Calculated properties

harmonic transition-state theory on rev-vdW-DF2 gives the decomposition of Co(CH2CHCH2)(CO)3* to Co(CH2CHCH2)(CO)2* + CO* on I-covered Co/Si-terminated CoSi(100) at 5.1 I/nm² (surface cell area 1.56 nm²) (remark: this method missed its lab check on clean surfaces' barriers; may be too fast, as any rise to the separated fragments isn't counted) a log10 of the forward rate constant in s⁻¹ at 200 °C of -7.8, a log10 of the forward rate constant in s⁻¹ at 300 °C of -4.6, a log10 of the forward rate constant in s⁻¹ at 400 °C of -2.4 and a log10 of the reactive sticking coefficient at 300 °C, neglecting site blocking by the layer of -18.8.